| Crystal | Space group | System | Functional | Remark | Electron spin polarization in an energy window around E_F [%] |
|---|---|---|---|---|---|
| Sc5CoAg4(110) surface | P4/mmm, No. 123 | 4.6 Å film | r²SCAN+rVV10 | doubtful | -10.43 |